Cd4Se3S [P-43m]
functional: PET-OMat-S (machine-learned potential)
volume: 28.9 Å^3/atom